Simulation summary

4H-carborundum, Zn$_{\mathrm{i}}$ defect, 4H phase, 1 × 10^20 cm^-3 of defects with charge +2, ignoring phonon scattering by free carriers / r²SCAN + T-matrix and Boltzmann transport (remark: this method missed its lab check on dopants that give free carriers; the defect's scattering is probably a little low) / ⟨τ$_{ph}$-def⁻¹⟩ at 2 THz (IFC perturbation only) 0.082 ns⁻¹ / ⟨τ$_{ph}$-def⁻¹⟩ at 3 THz (IFC perturbation only) 0.47 ns⁻¹ / ⟨τ$_{ph}$-def⁻¹⟩ at 4 THz (IFC perturbation only) 1.8 ns⁻¹ / ⟨τ$_{ph}$-def⁻¹⟩ at 6 THz (IFC perturbation only) 14 ns⁻¹ / ⟨τ$_{ph}$-def⁻¹⟩ at 8 THz (IFC perturbation only) 89 ns⁻¹ / ⟨τ$_{ph}$-def⁻¹⟩ at 12 THz (IFC perturbation only) 170 ns⁻¹
a-InGaZnO (In:Ga:Zn = 1:3:2), O atom (neighbours Ga at 1.84 Å (which has 4 O), In at 2.10 Å (5 O), Zn at 2.13 Å (4 O); 2.56 Å from the defect) at interstitial H (charge 0; as H on metal; nearest metals Zn at 1.9 Å, Zn at 2.5 Å, Ga at 2.5 Å, Zn at 2.7 Å and Ga at 3.0 Å) / HSE06 on r²SCAN geometries (remark: a learned potential made the glass; the structure isn't a minimum in HSE06; this form is never the stable one in HSE06) / ¹⁷O a$_{iso}$ -27.5 MHz / smallest-magnitude principal value of the ¹⁷O hyperfine tensor -16.1 MHz / ¹⁷O HFC tensor principal value of intermediate magnitude -16.2 MHz / oxygen-17 principal hyperfine parameter A of largest magnitude -50.4 MHz
B adsorbed on free-standing single-layer 2H-WSe$_2$ / HSE06 (remark: the same atoms are lower as another defect; such sites, shapes and spins missed their lab check) / h_B above the outer atomic plane (q = 0) 0.06 angstrom / Bader partial charge on the B atom, cell charge 0 0.52 e / shortest B–Se interatomic distance at charge -1 1.99 angstrom / h_B above the outer atomic plane (q = -1) 0.05 angstrom / Bader partial charge on the B atom, cell charge -1 0.59 e
gas-phase dissociative electron attachment e⁻ + PhSH → Ph + SH⁻, parent molecule: benzenethiol / r²SCAN-D4//ωB97X-D3(BJ) (remark: not checked against measurements) / thermochemical onset at 0 K 1.32 eV
OH-terminated α-cristobalite SiO$_2$(101) bearing 4.9 single Si–OH groups per square nanometer, C atom (in C8H14HfNO; bonded to 3 H and O) of the adsorbed product of the step O-Hf(C5H5)(NMe2)2* + MeOH → O-Hf(C5H5)(NMe2)(OMe)* + HNMe2 (earlier: HfCp(NMe2)3 binds at O-H and loses NMe2 as HNMe2), 0.61 nm⁻² coverage / HSE06 ΔSCF on r²SCAN+rVV10 geometries (remark: its lab check passed, but had no case like this; the product may have lower forms) / C 1s binding energy (referenced to the vacuum level of the adsorbate-free surface, calibrated to one measured line) 292.00 eV
gas-phase reaction Al(EtCp)(CH3)2 → Al(cyclo[C(CH2)CHCHCHCH])(CH3)2 + CH3 / ωB97M-V//PBE0-D3(BJ) (remark: not checked against measurements) / reaction enthalpy at 298 K 318.8 kJ mol⁻¹
Pd3B in Pnma, r2SCAN structure, axes c < a < b / LAK / mean Fermi velocity v$_F$ 5.63 ×10⁵ m/s
β-Ga$_2$O$_3$:Si (C2/m) with [Si] = 3.2×10²¹ cm⁻³ (8.33% of the Ga sites), neutral dopants periodically arranged on sites with 4-fold oxygen coordination, undoped lattice constants from r2SCAN, SOC omitted / HSE06 on r²SCAN geometries (remark: this method missed its lab check) / rigid-band optical effective mass of the undoped host along the a axis at the same electron density 0.591 m_e / rigid-band optical effective mass of the undoped host along the b axis at the same electron density 0.556 m_e / optical effective mass perpendicular to the ab plane of the undoped host in the rigid-band approximation at the same electron concentration 0.546 m_e
reaction Cu(dmap)* → Cu* + dmap* on Al-terminated θ-CuAl2(001), dmap: 1-dimethylamino-2-propoxide / harmonic transition-state theory on r²SCAN+rVV10//rev-vdW-DF2 (remark: the same calculation in rev-vdW-DF2 missed its lab check on barriers; the saddle has no imaginary mode on a rigid slab; the surface itself rearranges) / log10 of the forward rate constant in s⁻¹ at 200 °C 8.6 / log10 of the forward rate constant in s⁻¹ at 300 °C 9.3 / log10 of the forward rate constant in s⁻¹ at 400 °C 9.8
bare Mo(110), Mo(CO)6 adsorbed on a full inhibitor layer of aniline (bound by aniline → C6H6N* + ½ H2; 2.6 per nm²), 1.54 nm² cell / transition-state theory on optB88-vdW//r²SCAN+rVV10 (remark: not checked against measurements; with estimated vibrations) / Arrhenius desorption activation energy of the intact molecule at 250 °C 0.48 eV / base-10 logarithm of the rate constant for desorption of the intact molecule in s⁻¹ at 150 °C 10.7 / base-10 logarithm of the rate constant for desorption of the intact molecule in s⁻¹ at 250 °C 11.8 / base-10 logarithm of the rate constant for desorption of the intact molecule in s⁻¹ at 350 °C 12.5
elemental silicon-I, (V$_{\mathrm{Si}}$–Sn$_{\mathrm{Si}}$) defect complex, charge +1, spin 1/2, about C2h symmetry, nucleus: Si with 3 Si at 2.34 to 2.39 Å and 1 Sn at 2.89 Å, 3.86 Å from the atom with the most spin, mean of 4 alike / r²SCAN on HSE06 geometries (remark: sensitive to the k-mesh) / spin density integrated over the atom's Voronoi cell 0.051 electrons
non-polar orthorhombic HfO$_2$ (space group Pbcn) co-doped with 6.25 cat.% Sc and 6.25 cat.% Nb, unstressed, disorder represented by a single Hf$_{28}$Sc$_2$Nb$_2$O$_{64}$ quasirandom cell / LDA (remark: not checked against measurements) / energy relative to the polar orthorhombic Pca2_1 phase 114.1 meV per formula unit
baddeleyite-type hafnium(IV) oxide, (Sn$_{\mathrm{Hf}}$–Si$_{\mathrm{Hf}}$) defect complex, charge -2, atom: Si with 4 O at 1.63 to 1.71 Å, part of the defect / HSE06 ΔSCF on r²SCAN geometries (remark: such values missed their lab check; the frozen core may make Si's shifts 10 to 20% too large) / Si 2p BE shift referenced to the silicon-on-hafnium defect with charge 0 -0.68 eV
CH3C(C)CHC(C)C adsorbed on Ru(0001) / optB88-vdW//rev-vdW-DF2 (remark: the same calculation in rev-vdW-DF2 missed its lab check) / energy of formation from CH$_4$(g) and H$_2$(g) 7.03 eV
cubic scandium trialuminide in Pm-3m, V$_{\mathrm{Al}}$ defect / RPBE + dilute-defect thermodynamics (remark: not checked against measurements) / E$_f$,eff (low T, stoichiometric composition) 1.06 eV
surface reaction Ti(CH$_3$CH(CH$_2$)CH$_3$)(CH$_3$)Cl$_2$(ads) → Ti(CH$_3$)Cl$_2$(ads) + CH$_3$CH(CH$_2$)CH$_3$(ads) on Al-terminated γ-TiAl(110) / RPBE//rev-vdW-DF2 (remark: this method puts whole depositions too far uphill; may include the slab's own magnetism) / ΔE of reaction with adsorbates at infinite separation -0.09 eV